- amorphous SiO2 with 4.1 OH/nm², reaction Mo(CO)6 → Mo(CO)5* + CO at a full inhibitor layer of trimethoxy(phenyl)silane (bound by SiPh(OMe)3 + H* → SiC8H11O2* + CH4O; 2.1 per nm²), less one molecule per cell,, 1.45 nm² cell: r²SCAN+rVV10 (remark: not checked against measurements; one patch of a glass that a learned potential made; the reference layer relaxed to a lower form; the slab has a lower form) transition-state energy (relative to the separated reactants) 0.53 eV, activation barrier (from the adsorbed state) 1.26 eV, shift of the transition-state energy by the inhibitor (inhibited less uninhibited surface, each at its best site) 0.15 eV, reaction energy (from the separated reactants to the adsorbed products) 0.15 eV, reaction energy (from the separated reactants to the separated products) 0.27 eV